Computed values

Q: What does optB88-vdW//rev-vdW-DF2 give for the elementary step MoO2Cl2* + * → MoO2Cl* + Cl* on Mo(321) (remark: this method puts whole depositions too far uphill)?
A: The reaction energy E_rxn, non-interacting separate adsorbates is -0.68 eV.

Task: estimate the RPBE//rev-vdW-DF2 result for the reaction CH3C(C)CHC(C)CH2* → CH3C(C)CHC(C)CH* + H* on Ru(0001) (remark: not checked against measurements).
Answer: reaction energy E_rxn, non-interacting separate adsorbates 0.30 eV